Computed values

compound; space group; case; functional; result
HgCs2ClBr3; Immm, no. 71; -1% (100) biaxial strain; GGA-PBEsol; "energy relative to the unstrained cell 0.811 meV/atom; mean in-plane stress, positive in tension -0.357 GPa"
Y2SrO4; Fd-3m, no. 227; -; mTASK; mean electron effective mass 0.77 m_e